Simulation summary

[DFT-HSE06] SiO2 on the polar faces of GaN, Ga atom (bonded to 4 N at 1.89 to 2.20 Å; 2.0 Å from the defect's centre; 3.2 Å into the GaN from the interface at the N face (000-1) of GaN) at interstitial H (charge +1; 5.2 Å into the GaN from the interface at the N face (000-1) of GaN) in a stack (remark: one small model of the interface): intrinsic-atomic-orbital (IAO) charge of Ga (ground state) = 0.86 e